{"compound": "monoclinic Cu₂CdSiTeS₃", "space_group": "Cm, No. 8", "method": "HSE06", "theoretical least direct gap [eV]": 1.84, "density [g/cm³]": 4.76, "energy above competing phases [meV/atom]": 47}
{"compound": "orthorhombic lead zirconium oxide", "space_group": "Pbam, No. 55", "method": "r2SCANh", "theoretical least direct gap [eV]": 3.93, "theoretical band gap with spin-orbit coupling [eV]": 3.63, "density [g/cm³]": 8.04, "experiment": "density 8.3 g/cm³"}